DFT results

[GW (G0W0@r²SCAN)] Li2Mg2BiAs in P-4m2, Cd on the Mg site, 1 out of 8: calculated widest band gap in the vicinity of the Fermi level = 1.213 eV, calculated HOMO-LUMO energy gap ΔEHL = 1.213 eV
[SG4] Sn3PtS4Se4 in P3m1: calculated widest band gap in the vicinity of the Fermi level = 0.418 eV, calculated HOMO-LUMO energy gap ΔEHL = 0.418 eV
[MS1] ilmenite cadmium metastannate in R-3: calculated widest band gap in the vicinity of the Fermi level = 1.578 eV, calculated HOMO-LUMO energy gap ΔEHL = 1.578 eV; vs experimental value: band gap 3.07 eV (ilmenite)
[PBEsol] LaTiP2O8 in C2, Cl on the O site (site 4 of 4), 1 out of 32: calculated widest band gap in the vicinity of the Fermi level = 3.232 eV, calculated HOMO-LUMO energy gap ΔEHL = 0.000 eV
[PBEsol] SrSiO3 (strontium metasilicate) in Pm-3m, Er on the Sr site, with 12.5% erbium: calculated widest band gap in the vicinity of the Fermi level = 0.956 eV, calculated HOMO-LUMO energy gap ΔEHL = 0.000 eV
[HSE06] Sr3Ga3N5 in P-1, neutral Sr vacancy (site 3 of 3), 44-atom supercell: calculated widest band gap in the vicinity of the Fermi level = 1.133 eV, calculated HOMO-LUMO energy gap ΔEHL = 1.133 eV, total spin moment per cell = 2 μ_B, largest local spin magnetic moment μ_spin = 0.675 μ_B
[r²SCAN+D3(BJ)-ATM] ZnIn2SnO6 in R3, neutral Zn antisite on the In site (site 1 of 2), 40-atom supercell: calculated widest band gap in the vicinity of the Fermi level = 1.817 eV, calculated HOMO-LUMO energy gap ΔEHL = 0.000 eV
[HSE06] stannite Ag2CdGeSe4, Hg on the Ag site, 1 out of 8: calculated widest band gap in the vicinity of the Fermi level = 0.585 eV, calculated HOMO-LUMO energy gap ΔEHL = 0.000 eV